Calculated properties

dissociation of adsorbed CH₃C(C)C(C)CH₂ into adsorbed CH₂C(C)C(C)CH₂ and H on the Al/Ru-terminated RuAl(110) surface | RPBE//rev-vdW-DF2 (remark: not checked against measurements) | energy of reaction with all species adsorbed separately: 0.02 eV
4H-SiC (space group P63mc), Mg on Si's site next to Mg on Si's site, 4H polytype, charge -1, spin 3/2, on the hexagonal site of Si and the quasi-cubic site of Si, about C1 symmetry, nucleus: Mg with 4 C at 2.05 to 2.17 Å, part of the defect, 2.07 Å from the atom with the most spin | r²SCAN on HSE06 geometries (remark: the isotropic part lacks core polarization) | ²⁵Mg isotropic hyperfine coupling constant: 1.72 MHz | axial component b of the ²⁵Mg hyperfine tensor (A∥ = A_iso + 2b): 0.96 MHz
silicon-rich amorphous SiN:H containing 13 at.% hydrogen (modeled as Si₅₂N₅₆H₁₆), reaction Si-N + HCl → Si-Cl + H-N of one molecule with one Si-N bond, local geometry of one bond chosen for a low-lying saddle point: length 1.76 Å, target Si attached to 3 N and 1 Si, departing N attached to 3 Si at 106° and 117° relative to the bond | r²SCAN+rVV10 (remark: not checked against measurements; the glass is a bond-switching model) | energy of the pre-reaction complex relative to the gas-phase molecule and the bare glass: -0.43 eV
a-In-Zn-O (cation ratio In:Zn = 1:5), O atom (neighbours Zn at 1.91 Å (which has 4 O), Zn at 1.96 Å (3 O), Zn at 2.03 Å (4 O), In at 2.16 Å (5 O); 2.51 Å from the defect) at an O vacancy (charge 0; the missing O was bonded to 1 In and 3 Zn; nearest metals Zn at 1.7 Å, Zn at 1.7 Å, Zn at 1.7 Å, In at 2.5 Å and In at 3.4 Å), 1 eV smearing, energy calibration from the experimental ZnO peak position | r²SCAN with a full core hole (remark: such values missed their lab check; a learned potential made the glass) | photon energy at which the O K-edge absorption cross section first reaches 0.25 Mb: 531.88 eV | normalized first moment of the O K-edge XAS spectrum over 528–548 eV: 538.57 eV | O K-edge XAS peak position (1st of 2 peaks): 535.4 eV | E_peak (O K-edge XAS, 2nd of 2 peaks): 537.8 eV
reaction CpIn(g) + HCl(g) → InCl(g) + C5H6(g) | transition-state theory with Eckart tunneling on ωB97M-V//ωB97X-D3(BJ) (remark: this method missed its lab check on rates) | log10 of the fraction of collisions leading to reaction at 100 °C (high-pressure limit): -9.5 | log10 of the fraction of collisions leading to reaction at 200 °C (high-pressure limit): -8.2 | log10 of the fraction of collisions leading to reaction at 300 °C (high-pressure limit): -7.4 | log10 of the fraction of collisions leading to reaction at 400 °C (high-pressure limit): -6.8
gaseous MoOBr4, name: tetrabromooxomolybdenum | binary-encounter-Bethe (BEB) theory on G0W0 levels//ωB97X-D3(BJ) (remark: not checked against measurements) | total cross section for ionization by electron impact at 10 eV: 0.0404 Å² | total cross section for ionization by electron impact at 12 eV: 1.27 Å² | total cross section for ionization by electron impact at 15 eV: 4.92 Å² | total cross section for ionization by electron impact at 20 eV: 10.8 Å² | total cross section for ionization by electron impact at 30 eV: 17.7 Å² | total cross section for ionization by electron impact at 50 eV: 22.5 Å²
Ni(CH₂CHCH₂)₂ at Ni-terminated Ni₂Si(100) (δ phase, b < a < c axis convention) precovered by 13.4 Si per nm², cell cross-section 1.05 nm^2 | r²SCAN+rVV10//rev-vdW-DF2 (remark: the same calculation in rev-vdW-DF2 missed its lab check on clean surfaces; the surface itself rearranges; the clean surface was searched harder than the layer; it binds differently on the clean surface) | shift in adsorption energy vs. the clean surface (positive if weaker): -0.15 eV
Si2CN4 (space group Aea2), Ag on Si's site | G0W0 from r²SCAN + r²SCAN relaxation energies (remark: less sure for a partly filled d or f shell; an unsure finite-size correction; the host's gap may be too narrow; not converged with the cell's size; not checked against measurements) | charge-state transition level (3−/2−) referenced to the VBM: 4.20 eV
fluorine-terminated m-HfO₂(001) with a bridging F density of 7.6 nm⁻², C atom (bonded to 3 H and N; one of 8 alike) of intact adsorbed Hf(NMe2)4, adsorbed at a surface density of 0.95 × 10¹⁴ per cm² | HSE06 ΔSCF on r²SCAN+rVV10 geometries (remark: not checked against measurements; one of several forms of this termination; the surface is metastable, as it has a lower form) | carbon 1s core-electron binding-energy shift relative to C bonded to 3 H and N in gaseous Hf(NMe2)4, averaged over 8 such atoms: -0.08 eV
a single Ga adatom on Pt(111) | r²SCAN+rVV10 (remark: this method missed its lab check on barriers; the program warned about an electronic state) | hopping barrier along the easiest diffusion direction: 0.185 eV
S at the coincidence interface of Cu(111) with Mo(110), one solute atom per 1.11 nm², matched at 10:8 surface cells, rotated by 5.3°, Mo strained by 0.3% and -1.7% | RPBE (remark: the same calculation in r2SCAN missed its lab check; an idealized interface, with no sites tried inside the Mo; the conductor would break within itself first) | ΔW_sep per solute atom (Rice-Wang), solute on the Cu fracture surface, negative for embrittlement: -1.18 eV
TiSi₂ (space group Fddd), V randomly substituted for Ti, 9% of Ti sites, equivalent to 2.9 per 100 total lattice sites | PBEsol | density of states at the Fermi level: 0.36 states/(eV atom)